DFT results

Crystal	Symmetry	Case	Theory	Remark	Result
m-hafnium dioxide	-	pair made of calcium at the hafnium position and aluminum at the hafnium position	r2SCAN	the host may rearrange around Al_Hf–Ca_Hf(-1)	metastable (2-/-) double acceptor level above the valence band 1.00 eV
hafnium zirconate	Pc	pair made of aluminum at the zirconium position and aluminum at the hafnium position, an ordered alloy	HSE06	the host may rearrange around Al_Hf–Al_Zr(0)	metastable (-/0) acceptor level above the valence band 1.90 eV; metastable (-/0) acceptor level below the conduction band 3.68 eV